First-principles data

PBE0-1/3 gives tetragonal CuAgHgSnS₄ [I-4, no. 82] a mixing enthalpy with respect to I-42m Cu₂HgSnS₄ and I-42m Ag₂HgSnS₄ of 1.690 meV atom⁻¹.